First-principles data

At the HSE06 level, Cd on the Al site in alpha-aluminum(III) oxide (charge 0, spin 1/2, about C1 symmetry, nucleus: O with 3 Al at 1.83 to 1.95 Å and 1 Cd at 2.23 Å, 2.67 Å from the atom with the most spin) shows an isotropic ¹⁷O hyperfine coupling a of -7.24 MHz, an axial ¹⁷O hyperfine coupling b (A∥ = a + 2b) of -11.4 MHz, a quadrupole coupling eQVzz/h of ¹⁷O of 2.43 MHz, a field-gradient asymmetry η of 0.47, a net spin on the atom (in its Voronoi cell) of 0.063 electrons and a net s spin on the atom (in its PAW sphere) of 0.001 electrons.
At the r²SCAN on HSE06 geometries level, S on O's site next to interstitial F in monoclinic HfO2 (P21/c) (charge 0, spin 1/2, on the O site with 3 Hf at a mean 2.08 Å, about C1 symmetry, nucleus: O with 3 Hf at 2.06 to 2.12 Å, 2.48 Å from the atom with the most spin) (remark: this charge is never the stable one; in a test radical the isotropic part was over 25% off the all-electron value) shows an isotropic ¹⁷O hyperfine coupling a of -35.9 MHz and an axial ¹⁷O hyperfine coupling b (A∥ = a + 2b) of -18.1 MHz.